Simulation summary

V3Cr5 intermetallic in P4/mmm, +1% biaxial strain in the (110) plane
functional: r2SCAN meta-GGA
theoretical band gap: 0.00 eV

silver indium gallium selenide Ag3InGa2Se6 in I-4
functional: PBEsol+D3(BJ)
theoretical band gap: 0.25 eV

BaAuLiGe2 in I-4m2
functional: GGA-PBEsol
theoretical band gap: 0.00 eV

Eu2SiN2O2 in P-3m1, at 2 GPa
functional: GGA-PBEsol
theoretical band gap: 0.00 eV